First-principles data

1. AsRhTi (F-43m, #216), (110) surface plane, 8.2 Å film: N12-SX ionisation energy 4.21 eV
2. BrCsF2Sn (Cm, #8), (010) surface plane, 10.7 Å film: HSE ionisation energy 6.12 eV